{"formula": "BaTiH₄", "sg": "R3̄m, #166", "case": "(112̄0) slab, 3.4 Å thick film", "xc": "DFT (PBEsol)", "surface energy [J/m²]": 0.36}
{"formula": "Ru₃GaAl₂", "sg": "Cmmm, #65", "case": "(010) slab, 12.6 Å thick film", "xc": "hybrid DFT (HSE06)", "remark": "doubtful: it includes the strain energy of another functional's geometry", "surface energy [J/m²]": 2.55}
{"formula": "SrNiSi₂", "sg": "R3m, #160", "case": "(112̄0) slab, 7.8 Å thick film", "xc": "DFT (r2SCAN)", "surface energy [J/m²]": 0.92}
{"formula": "hafnium diantimonide (HfSb₂)", "sg": "I4/mcm, #140", "case": "(101) slab, 11.3 Å thick film", "xc": "PET-OMat-S (machine-learned potential)", "surface energy [J/m²]": 0.88}
{"formula": "Hf₂PtGa₂", "sg": "C2/m, #12", "case": "(001) slab, 8.6 Å thick film", "xc": "HISS+SOC", "remark": "doubtful: it includes the strain energy of another functional's geometry", "surface energy [J/m²]": 1.96}
{"formula": "La₅Ag₃", "sg": "P4/mmm, #123", "case": "(110) slab, 13.3 Å thick film", "xc": "r2SCAN+D3(BJ)", "surface energy [J/m²]": 0.97}
{"formula": "YAgCuIn", "sg": "F4̄3m, #216", "case": "(110) slab, 4.8 Å thick film", "xc": "DFT-LDA", "remark": "doubtful: it includes the strain energy of another functional's geometry", "surface energy [J/m²]": 1.29}
{"formula": "SrMg2Ag4", "sg": "I4/mmm", "case": "(100) surface, 7.2 Å film", "xc": "DFT (PBEsol)", "surface energy [J/m²]": 1.03}
{"formula": "RuIrCu", "sg": "P4/nmm", "case": "(110) surface, 7.6 Å film", "xc": "MACE-MPA-0 (machine-learned potential)", "surface energy [J/m²]": 2.36}
{"formula": "NaLiSeO4", "sg": "I-4", "case": "(100) surface, 13.2 Å film", "xc": "r2SCAN+D3(BJ)", "remark": "doubtful: it includes the strain energy of another functional's geometry", "surface energy [J/m²]": 0.45}
{"formula": "CaMgLaAg", "sg": "P4mm, #99", "case": "(110) slab, 5.3 Å thick film", "xc": "r2SCAN+SOC", "surface energy [J/m²]": 0.73}
{"formula": "ordered Zr₂.₅Ti₀.₅Zn₂", "sg": "P4/mmm, #123", "case": "(110) slab, 6.9 Å thick film", "xc": "DFT (r2SCAN)", "surface energy [J/m²]": 1.75}
{"formula": "Zr₂CoGa", "sg": "P2₁/m, #11", "case": "(010) slab, 3.7 Å thick film", "xc": "PET-OMat-S (machine-learned potential)", "surface energy [J/m²]": 1.62}
{"formula": "AuAg₅", "sg": "P4/mmm, #123", "case": "(110) slab, 8.2 Å thick film", "xc": "TM", "remark": "doubtful: it includes the strain energy of another functional's geometry", "surface energy [J/m²]": 1.34}
{"formula": "Nb₄VSn₂", "sg": "R3̄m, #166", "case": "(0001) slab, 13.1 Å thick film", "xc": "DFT (PBEsol)", "surface energy [J/m²]": 2.73}
{"formula": "YZn₂Sn₂", "sg": "Cmcm, #63", "case": "(001) slab, 6.5 Å thick film", "xc": "DFT-LDA", "remark": "doubtful: it includes the strain energy of another functional's geometry", "surface energy [J/m²]": 1.28}